DFT results

Rh4ScSr in F-43m, cubic by r2SCAN → elastic constant (C11) 199 GPa, elastic constant (C12) 125 GPa, elastic constant (C44) 54.9 GPa
CuYBaTeS2 in Cmcm, orthorhombic by r2SCAN+rVV10 (remark: elastically unstable) → elastic constant (C11) 119 GPa, elastic constant (C12) 33.2 GPa, elastic constant (C13) 13.5 GPa, elastic constant (C22) 63.0 GPa, elastic constant (C23) 21.4 GPa, elastic constant (C33) 85.8 GPa
CdBi2S4 in C2/m, monoclinic by r2SCAN+rVV10 → elastic constant (C44) 6.1 GPa, elastic constant (C55) 22.7 GPa, elastic constant (C66) 31.9 GPa, elastic constant (C15) -5.0 GPa, elastic constant (C25) 0.1 GPa, elastic constant (C35) -2.5 GPa
HfNpNa2N4 in P2/m, monoclinic by r2SCAN → elastic constant (C46) -16.1 GPa
Al3Ag2Y in P6/mmm, hexagonal by r2SCAN → elastic constant (C11) 176 GPa, elastic constant (C12) 53.3 GPa, elastic constant (C13) 58.6 GPa, elastic constant (C33) 197 GPa, elastic constant (C44) 61.9 GPa
ZrTeS4 in P2/m by r2SCAN+rVV10 → elastic constant (C11) 134 GPa, elastic constant (C12) 28.0 GPa, elastic constant (C13) 11.1 GPa, elastic constant (C22) 125 GPa, elastic constant (C23) 10.3 GPa, elastic constant (C33) 30.7 GPa
In2SrTe2Se2 in Cccm, orthorhombic by r2SCAN+rVV10 → elastic constant (C11) 74.1 GPa, elastic constant (C12) 17.0 GPa, elastic constant (C13) 12.4 GPa, elastic constant (C22) 45.3 GPa, elastic constant (C23) 13.8 GPa, elastic constant (C33) 49.4 GPa
WSc2B6 in P6/mmm, hexagonal by r2SCAN → elastic constant (C11) 614 GPa, elastic constant (C12) 48.4 GPa, elastic constant (C13) 119 GPa, elastic constant (C33) 422 GPa, elastic constant (C44) 249 GPa
ZnCu6Ti in C2/m, monoclinic by r2SCAN → elastic constant (C46) -7.9 GPa
LaZn3N3 in P63/mmc by r2SCAN → elastic constant (C11) 232 GPa, elastic constant (C12) 96.3 GPa, elastic constant (C13) 76.0 GPa, elastic constant (C33) 278 GPa, elastic constant (C44) 69.1 GPa
AuPt6Mn in P4/mmm, tetragonal by r2SCAN → elastic constant (C11) 295 GPa, elastic constant (C12) 209 GPa, elastic constant (C13) 193 GPa, elastic constant (C33) 301 GPa, elastic constant (C44) 82.8 GPa, elastic constant (C66) 99.4 GPa
C20H10O18Sm2 in P-1, triclinic by r2SCAN+rVV10 → elastic constant (C11) 84.6 GPa, elastic constant (C12) 48.4 GPa, elastic constant (C13) 40.8 GPa, elastic constant (C22) 136 GPa, elastic constant (C23) 37.3 GPa, elastic constant (C33) 47.7 GPa
Nb2CSeS in P3m1, trigonal by r2SCAN+rVV10 → elastic constant (C11) 270 GPa, elastic constant (C12) 54.9 GPa, elastic constant (C13) 19.6 GPa, elastic constant (C33) 71.8 GPa, elastic constant (C44) 18.0 GPa, elastic constant (C14) 0.1 GPa
TaGaCa2O6 in P2_1/c, monoclinic by r2SCAN → elastic constant (C46) 5.0 GPa
IrY5 in C2/m, monoclinic by r2SCAN → elastic constant (C44) 29.9 GPa, elastic constant (C55) 26.2 GPa, elastic constant (C66) 32.5 GPa, elastic constant (C15) -2.3 GPa, elastic constant (C25) -5.3 GPa, elastic constant (C35) 7.0 GPa
AgY2Si3 in Imm2, orthorhombic by r2SCAN → elastic constant (C11) 126 GPa, elastic constant (C12) 71.4 GPa, elastic constant (C13) 70.3 GPa, elastic constant (C22) 168 GPa, elastic constant (C23) 63.5 GPa, elastic constant (C33) 212 GPa